Computed values

In experiments on YVO4 (I41/amd), the band gap is 3.8 eV. With HISS+SOC, we obtain for YVO4 [I41/amd] a theoretical minimum vertical band gap of 5.393 eV.

As measured, unstrained Cs2SnCl2I2 (I4/mmm) has a band gap of 2.62 eV. With HISS+SOC, we obtain for Cs2SnCl2I2 [I4/mmm] (+0.8% biaxial strain in the (100) plane) a theoretical minimum vertical band gap of 2.134 eV, a ΔE vs. the undeformed cell of 0.528 meV atom⁻¹ and a mean in-plane normal stress in the tension-positive convention of 0.239 GPa.